Simulation summary

Zn$_2$CdSTe$_2$ (#21) ((001) biaxial strain, ε = -2%) was studied in hybrid DFT (HSE06), where its lattice constant a equals 4.168 Å, its lattice constant b equals 7.081 Å, its lattice constant c equals 9.875 Å, its density equals 6.044 g/cm³, its mean distance to the nearest neighbour equals 2.589 Å and its shortest distance from Zn to its first shell of neighbours equals 2.467 Å. Within r²SCAN+D3(BJ)-ATM, C$_2$N$_4$O$_4$Se$_3$ (#15) (lattice fixed to that of C$_2$N$_4$O$_4$S$_3$) is found to have a mean electron effective mass of 1.92 m_e. Within DFT (r2SCAN), Zr$_6$CBi (#148) is found to have a calculated band gap of 0.00 eV. Within hybrid DFT (HSE06), Ni$_3$Co$_2$Ru$_2$ (#65) is found to have a net magnetic moment of 1.46 μB/atom. Within MS0, In$_5$Pt$_2$Nb$_4$ (#10) is found to have a density of states within about 0.4 eV of the Fermi level of 0.513 states/eV per atom. V2WSiGe5 (P1) (-2.4% uniaxial strain along [010]) was studied in DFT (r2SCAN), where its volume equals 14.1 Å³/atom. CsNaGeF6 (P312) was studied in DFT (PBEsol), where its lowest optical phonon at the zone centre (negative if imaginary) equals 45.11 cm⁻¹, its mean electronic relative permittivity equals 1.901, its long-wavelength refractive index (mean over directions) equals 1.379 and its birefringence (extraordinary less ordinary index) equals 0.007. Within hybrid DFT (HSE06), BaRhAsO6 (P-31c) is found to have a largest spin moment on one atom of 1.123 μB. Pd$_4$Pt$_2$Cu$_2$Mn (#44) was studied in PET-OMat-S (machine-learned potential), where its shear modulus (Hill average) equals 57.26 GPa, its Young's modulus (Hill average) equals 151.2 GPa, its Poisson's ratio (Hill average) equals 0.320, its longitudinal speed of sound in a polycrystal equals 4.129 km/s, its transverse speed of sound in a polycrystal equals 2.125 km/s and its elastic Debye temperature equals 290.4 K. VSe (vanadium(II) selenide) (#194) was studied in v2-sregTM (remark: not the ground state), where its density of states within about 0.2 eV of the Fermi level equals 0.384 states/eV per atom, its mean Fermi velocity equals 2.856 10⁵ m/s, its spin polarisation near the Fermi level equals 9.86 % and its largest spin moment on one atom equals 2.479 μB. Within HSE06+D3, C$_{38}$H$_{52}$N$_2$O$_2$ (#2) is found to have a calculated band gap of 2.76 eV. Within DFT (r2SCAN), Ca2Al2O5 (Ima2) is found to have a mean electron effective mass of 0.49 m_e.